{"compound": "CaRh2B2", "space_group": "Fddd", "method": "PBEsol+DMFT", "largest paramagnetic-state d-shell local moment at long times [μB]": 0.038, "largest instantaneous d-shell magnetic moment [μB]": 1.210, "quasiparticle mass renormalization": 1.032}